First-principles data

MgHgZn2Se4 [I-42m], interstitial Cu; r2SCAN+rVV10; change in cell volume induced by one extra copper atom: 17.5 Å³; net cell magnetic moment change ΔM for one added Cu atom: 0.00 μ_B
HgCdTe2 [P-4m2], interstitial Cu; r2SCAN+rVV10; change in cell volume induced by one extra copper atom: 16.6 Å³; net cell magnetic moment change ΔM for one added Cu atom: 0.00 μ_B